Computed values

r2SCAN+SOC predicts that the (110) face of AlLi2Pt in F-43m (6.4 Å film) has a calculated electronic band gap of 0.00 eV.
PET-MAD-S 1.6 (machine-learned potential) gives LuPb2 in I4/mmm (remark: doubtful: it relaxed to a cell whose proportions differ from the given one's by over 8%) a ΔH_f of -0.21 eV atom⁻¹.
GGA-PBEsol predicts that neutral v(C) (next to 6 Ti) in C4Ti7V in R3m (24-atom cell) has an electronic density of states near the Fermi level (within about 0.4 eV) of 0.782 states/eV per atom.
SG4 gives neutral Cs(i) in AsBiCd2Cs2 in P4mm (24-atom cell) an electronic density of states near the Fermi level (within about 0.4 eV) of 0.178 states/eV per atom.
HSE06 hybrid DFT predicts that the (010) face of IrSiY2 in Amm2 (10.3 Å film) has a calculated electronic band gap of 0.00 eV.
DFT-LDA gives neutral Ga(Se) (site 1 of 2) in AlGa3S2Se2 in P3m1 (32-atom cell, from the pure elements) (remark: doubtful: it includes the strain energy of another functional's geometry) a ΔE_f of 2.96 eV.
HSE06 hybrid DFT gives the (100) face of orthorhombic gadolinium nickelate (10.9 Å film) (remark: doubtful: the result may owe much to the strain of another method's geometry) a calculated electronic band gap of 0.00 eV.
rVV10 gives a 2D slab of CaCdI4 in C2/m (1 layer) an energy of cleavage of 0.25 J m-2.
r2SCAN+D3(BJ)-ATM gives neutral V(Ga) (site 1 of 3) in Ga3In5Se8 in Pm (32-atom cell) a largest local magnetic moment (spin contribution) of 0.106 μB.
r2SCAN+SOC gives the (100) surface of Y5PtS4 in I4/mmm (5.9 Å film) a work function of 2.84 eV.
HSE06 hybrid DFT gives the (010) surface of Pb4SnSe4Te in Cm (6.5 Å film) an EA of 3.79 eV.
SevenNet-l3i5 (machine-learned potential) predicts that the (110) surface of rutile VO2 in P42/mnm (6.4 Å film) has a surface energy σ of 0.48 J m-2.
GGA-PBEsol predicts that neutral V(Zr) (next to 1 Ga, 12 Mn and 3 Zr) in GaMn8Zr3 in P3m1 (36-atom cell, from the pure elements) has a ΔE_f of 3.79 eV.
HISS gives the (110) face of FH4Na5 in C2/m (9.5 Å film) an EA of 0.99 eV.
MS1 gives GaPt2Si in P21/m (remark: doubtful: it includes the strain energy of another functional's geometry) a ΔH_f of -0.72 eV atom⁻¹.
HSE06 hybrid DFT predicts that neutral V(P) (site 4 of 4) in Al4InP4Sb in R3m (40-atom cell) (remark: doubtful) has a total spin magnetic moment of the cell of 0.500 μB and a largest local magnetic moment (spin contribution) of 0.095 μB.
optB86b-vdW predicts that the (100) surface of BaAu2GaAl in P4/nmm (9.2 Å film) has a work function of 3.65 eV.
RS-DDH predicts that calcium metagermanate perovskite in Pnma has a calculated width of the largest electronic gap close to E_F of 4.645 eV and a calculated highest occupied to lowest unoccupied eigenvalue gap of 4.645 eV.
HSE06 hybrid DFT gives the (11-20) face of As2CrSc in R-3m (5.6 Å film) (remark: doubtful: it includes the strain energy of another functional's geometry) a surface energy σ of 1.40 J m-2.
DFT-LDA predicts that Ta(In) (6-fold site) in In3Se4 in R-3m (16.7% Ta) has an electronic density of states near the Fermi level (within about 0.4 eV) of 0.436 states/eV per atom.
revPBE0 predicts that Sr2ZnAsBi in P21/m has a calculated width of the largest electronic gap close to E_F of 1.241 eV and a calculated highest occupied to lowest unoccupied eigenvalue gap of 1.241 eV.
r2SCAN meta-GGA predicts that Ge(O) (6-fold site) in tetragonal perovskite SRO in I4/mcm (1 in 24) has a substitution energy E_sub of 6.78 eV.
HSE06 hybrid DFT predicts that the (110) face of YbBr2 (ytterbium(II) bromide) in Pnnm (9.3 Å film) (remark: doubtful: two programs disagree under PBEsol; 4f levels left out) has an ionization potential (IP) of 8.12 eV.
HSEsol gives a 2D slab of AlGaS3 in Cmc21 (1 layer) an EA of 3.54 eV.